{"formula": "orthorhombic Se3 Y5", "sg": "Pnma", "xc": "r²SCAN", "E_form [eV per atom]": -1.27}
{"formula": "Sillén-type BaBiO2Br", "sg": "Cmcm", "xc": "r2SCAN+rVV10", "E_form [eV per atom]": -2.19}